DFT results

Ba2SrGa2 (Immm, orthorhombic) by r²SCAN -> Ba 5d projected DOS at the Fermi level (states/eV per Ba atom) 0.57, Sr 4d projected DOS at the Fermi level (states/eV per Sr atom) 0.43, Ga 4s projected DOS at the Fermi level (states/eV per Ga atom) 0.013, Ga 4p projected DOS at the Fermi level (states/eV per Ga atom) 0.47